Calculated properties

With rev-vdW-DF2, we obtain for SiCH₃* on Si-precovered Ni-terminated δ-Ni₂Si(100) (cell axes ordered b < a < c, 13.4 Si per nm²) (lateral cell area: 1.05 nm²) a nearest surface Ni distance from adsorbate Si of 2.25 Å, a shortest bond between an Si atom of the adsorbate and an Si atom of the surface of 2.39 Å, a C–H bond distance in the adsorbate of 1.10 Å and a C–Si bond distance in the adsorbate of 1.89 Å.